Computed values

[HSE06] (0 1 0) WSi2C3 surface (space group Imm2, no. 44), 9.6 Å film: electron work function = 5.4 eV
[r2SCAN] (1 0 0) Nb2Si surface (space group I4/mcm, no. 140), 9.2 Å film: mean nearest-neighbour (NN) spacing = 2.598 Å, slab thickness between the outermost nuclei = 7.540 Å, shortest interatomic distance = 2.557 Å